Calculated properties

According to DFT-PBEsol, a 2D sheet of zirconium disulfide has an ionisation energy of 6.37 eV.
According to DFT-PBEsol, Ba₂TiWO₆ (P4/mmm, No. 123) has a computed band gap of 0.00 eV.